With r2SCAN meta-GGA, we obtain for K5CdP (P-6m2) a bulk resistivity at room temperature of 9.4 μΩ-cm. Calculations on matlockite-type calcium fluorobromide with r2SCAN meta-GGA yield an atomic volume of 20.7 Å³/atom. With r2SCAN meta-GGA, we obtain for KGeSiH (P-3m1) a total magnetic moment per atom of 0.00 μB per atom. Calculations on SbAsO4 (P21/m) with derived from perturbation theory for the dielectric response (r2SCAN) yield a birefringence in the layer plane of 0.176. Calculations on ThTe4 (I4/mmm) with rev-vdW-DF2 yield a ΔE_f of -0.72 eV per atom. Calculations on Pt3Ga4Ge2 (I4/mmm) with r2SCAN meta-GGA yield a total magnetic moment per atom of 0.00 μB per atom. Calculations on MoSeS (molybdenum sulfide selenide) (P3m1) with vdW-DF3-opt2 yield an atomic volume of 18.8 Å³/atom. Calculations on Li4ZnSi2 (R-3m) (wavelength: 633, thickness: 10) with r2SCAN+rVV10, for the best-conducting or the mean polarisation yield a lowest plasmon energy for the most conductive or the average polarisation of 0.86 eV. Calculations on Rh2InSn2 (P-3m1) with r2SCAN, for the best-conducting or the mean polarisation yield a lowest plasmon energy for the most conductive or the average polarisation of 13.23 eV. With DFT (PBEsol), we obtain for Zr2CSe MAX phase a mass density of 7.10 g cm⁻³ and a density of states at the Fermi level of 0.15 per eV per atom. Calculations on LaBi2Te2I5 (Pm) with HSE06 with spin-orbit coupling yield a bandgap calculated using HSE06 with SOC of 0.50 eV, a VBM spin splitting (HSE06) of 193 meV, a Rashba parameter at the valence band maximum (HSE06) of 2.10 eV Å, a uniaxial share of the spin texture around the valence band maximum, calculated with HSE06 of 58 %, an overall uniaxial spin fraction at the valence band maximum in HSE06 of 56 % and a HSE06 spin splitting at the conduction band minimum of 276 meV. Calculations on BiNbO4 (bismuth niobate) (C2/c) with r2SCAN meta-GGA yield a ΔE_f of -2.28 eV per atom.